When an O atom (bonded to 4 In; 2.95 Å from the defect) at an O vacancy with one H 3.1 Å away (charge -1; as H on metal; the missing O was bonded to 3 In; the metals nearest to the vacant site are In at 1.5 Å, In at 2.1 Å, In at 2.4 Å, Zn at 2.4 Å and In at 3.6 Å) in amorphous indium zinc oxide with an atomic In:Zn ratio of 2:1 is calculated with r2SCAN meta-GGA (remark: such values missed their lab check; a learned potential made the glass; it may ionize in a larger cell; metals trap two of the electrons, and in HSE06 such forms are almost never as stable as charge +1; includes a lasting rearrangement of the glass), the quadrupole coupling C_Q of ¹⁷O is -2.07 MHz and the field-gradient asymmetry η is 0.48.